[PBEsol] Au2CdInSn (P-6m2, no. 187): formation energy = -0.19 eV/atom
[MACE-MPA-0 (machine-learned potential)] ordered Sn0.125Ge0.25Si0.625 (Pm, no. 6): formation energy = 0.06 eV/atom
[RPBE+D3] In2B (Pnnm, no. 58) (remark: doubtful: it includes the strain energy of another functional's geometry): formation energy = 0.59 eV/atom
[vdW-DF] HfZr2SnO8 (P-42m, no. 111): formation energy = -3.09 eV/atom
[r2SCAN+D4] Sb2SeTe2 (R3m) (remark: doubtful: it includes the strain energy of another functional's geometry): formation energy = -0.16 eV/atom
[r2SCAN] AlInGaTe2S2 (Pm, no. 6) (remark: doubtful: it includes the strain energy of another functional's geometry): formation energy = -0.50 eV/atom
[r2SCAN] Nb2WCN2 (P3m1, no. 156) (remark: doubtful: it includes the strain energy of another functional's geometry): formation energy = -0.89 eV/atom
[r2SCAN+rVV10] 1T-CrTe2 (remark: doubtful: it includes the strain energy of another functional's geometry): formation energy = -0.36 eV/atom
[SevenNet-0 (machine-learned potential)] ZnAsS (Pnma, no. 62): formation energy = -0.37 eV/atom
[rev-vdW-DF2] ordered Hf0.5Zr0.5S0.5Se1.5 (C2/m, no. 12): formation energy = -1.45 eV/atom
[PBE] ordered In0.8Al0.2P (R3m, no. 160): formation energy = -0.30 eV/atom
[r2SCAN+D4] ordered Sb2Se0.5S2.5 (Cm, no. 8) (remark: doubtful: it includes the strain energy of another functional's geometry): formation energy = -0.29 eV/atom
[PET-OMat-S+D3(BJ) (machine-learned potential)] ordered GaTe0.25Se0.5S0.25 (P2/m, no. 10): formation energy = -0.51 eV/atom
[r2SCAN+rVV10] Sn8Ge4PbSi3 (P3m1) (remark: doubtful: it includes the strain energy of another functional's geometry): formation energy = 0.19 eV/atom
[PBEsol] RuPdZnPb (P4mm, no. 99): formation energy = 0.03 eV/atom
[PBEsol] thortveitite-type Cd2As2O7: formation energy = -1.21 eV/atom
[PBE] PtCuO2 (Pmna) (remark: doubtful: it includes the strain energy of another functional's geometry): formation energy = -0.44 eV/atom
[PBE] Li4BaN2 (I41/amd, no. 141): formation energy = -0.42 eV/atom
[PBEsol] ordered GaP0.5Sb0.5 (P3m1, no. 156): formation energy = -0.17 eV/atom
[LDA] BiInSe3 (R3m, no. 160) (remark: doubtful: it includes the strain energy of another functional's geometry): formation energy = -0.42 eV/atom
[PBE] Ag3PO4 (P-43n, no. 218): formation energy = -1.07 eV/atom; vs experimental value: formation enthalpy -990 kJ/mol (cubic, 298 K)
[RPBE] Ga2Al2NAs2P (Cm) (remark: doubtful: it includes the strain energy of another functional's geometry): formation energy = -0.43 eV/atom
[PBEsol] Ni3Sn-type Ti3In: formation energy = -0.18 eV/atom
[PBE] K3Zn2HgSb3 (R32, no. 155): formation energy = -0.38 eV/atom